compound  symmetry  case  functional  remark  net magnetic moment [μB/atom]
CsCl-type MnHg  Pm-3m  -  revTPSS  -  0.00
orthorhombic LiFeCl4  Cmmm, no. 65  -  PBE  not the ground state  0.83
cubic CrMn2Sn  Fm-3m, no. 225  with the lattice vectors of WMn2Sn  LDA  doubtful  0.00
rhombohedral CaMn4O8  R-3m, no. 166  +0.5% biaxial strain parallel to (0001)  PW91  -  0.77
tetragonal Ti5Co11  P4mm, no. 99  +1.6% biaxial strain parallel to (100)  PBEsol  -  0.43
trigonal MnFe2Ni9  P-3m1, no. 164  +0.75% biaxial strain parallel to (0001)  r²SCAN  -  1.34
tetragonal Sr2RuSnO6  I4/m, no. 87  -1.6% biaxial strain parallel to (001)  PBEsol  -  0.20
orthorhombic Ba2Ni4Ge5  Cmcm, no. 63  -  PBE  -  0.00
orthorhombic Fe7Pd  Cmmm, no. 65  under uniaxial strain of +1% in the [100] direction  PBE  -  2.16
CaMn2Sb2  P-3m1  -2.4% biaxial strain in the (0001) plane  PBE  -  0.00
Sb2MnFeO6  R3  -  revPBE  not the ground state  0.77
trigonal CrSeTe  P3m1, no. 156  [0001], [11-20] shear strain component = +2.25%  PBEsol  -  0.78